An O atom (neighbours Ga at 1.84 Å (which has 4 O), In at 2.11 Å (5 O), In at 2.12 Å (4 O); 2.98 Å from the defect) at an O vacancy (charge +2; the missing O was bonded to 2 In and 2 Zn; nearest metals Zn at 2.3 Å, In at 2.5 Å, Zn at 3.1 Å, Ga at 3.3 Å and In at 3.3 Å) in low-density amorphous InGaZnO4 (5.24 g/cm³) was studied in r2SCAN with half a core hole (remark: such values missed their lab check; a learned potential made the glass), where its O K-edge onset energy relative to that of the same atom in the defect-free cell equals -0.28 eV and its O K-edge XANES centroid shift (same atom, with defect minus without) equals -0.09 eV.